Crystal	Symmetry	Functional	Remark	Result
Hf2Ag	Cmmm	DFT (LDA)	doubtful: it includes the strain energy of another functional's geometry	energy relative to the ordered I4/mmm structure 197.9 meV/atom
Pb2HfRuO6	I4/m	DFT (LDA)	doubtful: it includes the strain energy of another functional's geometry	formation energy from the elements -2.17 eV per atom